DFT results

With r2SCAN with semicore states, we obtain for an O atom (bonded to 2 In and 1 Ga at 1.98 to 2.12 Å) in In-Ga-O in the amorphous phase (In:Ga at. ratio 1:5) (defect-free, quenched sample 7) (remark: such values missed their lab check; a learned potential made the glass) a ¹⁷O QCC (C_Q) of 4.23 MHz.